Simulation summary

r2SCAN+rVV10 gives the reaction Al-O + HCl → Al-Cl + H-O of one molecule with one Al-O bond in amorphous Zr2Al2O7 (at one 1.83 Å bond picked for a low product, with the attacked Al bonded to 5 O, and the leaving O to 2 Al and 1 Zr at angles of 111° and 127° to the bond, before the molecule comes) (remark: a learned potential made the glass) an attacked-Al Bader charge of 2.50 e and an atoms-in-molecules (AIM) net charge of the leaving oxygen of -1.53 e.
r2SCAN+rVV10 predicts that the reaction Al-O + HF → Al-F + H-O of one molecule with one Al-O bond in non-crystalline MgAl2O4 (at one 1.76 Å bond picked for a low transition state, with the attacked Al bonded to 4 O, and the leaving O to 2 Al and 1 Mg at angles of 109° and 151° to the bond, at the transition state) (remark: a learned potential made the glass; other bonds change too; the attacked bond doesn't fully break; a higher saddle may lie on the way) has an attacked-Al Bader charge of 2.49 e, an atoms-in-molecules (AIM) net charge of the leaving oxygen of -1.58 e, a net atomic charge of the molecule's F from Bader analysis of -0.85 e and a Bader charge q(H) of the transferred atom of 0.68 e.
r2SCAN+rVV10 gives the reaction Al-O + NH3 → Al-NH2 + H-O of one molecule with one Al-O bond in non-crystalline Al3O3N (at one 1.77 Å bond picked as typical, with the attacked Al bonded to 3 O and 1 N, and the leaving O to 3 Al at angles of 112° and 114° to the bond, in the product) (remark: a learned potential made the glass; other bonds change too; the attacked bond doesn't fully break) an attacked-Al Bader charge of 2.48 e, an atoms-in-molecules (AIM) net charge of the leaving oxygen of -1.52 e, a net atomic charge of the molecule's N from Bader analysis of -1.71 e and a Bader charge q(H) of the transferred atom of 0.63 e.